Calculated properties

| Formula | Symmetry | System | Method | Scalar surface stress ½ Tr f (positive if tensile) [N/m] |
|---|---|---|---|---|
| (010)-oriented F12 Mn1 Sb2 surface | No. 2 | terminated by a half-occupied layer of F over Sb, a half-occupied layer of F and Mn | r2SCAN+U+rVV10 | 0.1 |